First-principles data

| Crystal | Space group | System | Theory | Remark | Result |
|---|---|---|---|---|---|
| Hg4STe3 | R3m | - | r2SCAN | - | lattice constant a 4.547 Å; lattice constant c 44.45 Å |
| Mo3S5Te | - | sheet | r2SCAN | doubtful | ionization energy 5.40 eV |
| Bi2Mg6N | Fm-3m | (1 1 1)-oriented surface, 15.6 Å thin film | HSE06 | - | density of states within about 0.2 eV of the Fermi level 0.173 states/eV per atom |
| BaPt2AsSb | P21/m | (100) surface, 9.4 Å film | r2SCAN | - | surface energy 0.66 J/m² |
| Ir2MnHf3 | P4/mmm | (1 1 0)-oriented surface, 9.2 Å thin film | mBEEF | - | magnetic moment 0.28 μB per atom |
| famatinite-type Cu3SbSe4 | - | substitutional Ir on the Sb site, 1 out of 4 | PBEsol | - | substitution energy 0.90 eV |
| Sn3MoVTe10 | Cm | - | BLYP | - | density of states within about 0.4 eV of the Fermi level 0.625 states/eV per atom; spin polarisation near the Fermi level 11.18 %; largest spin moment on one atom 1.252 μB |
| MgI2 | R-3m | 2D sheet, 3-layer stack | rVV10 | - | computed smallest direct gap 3.551 eV |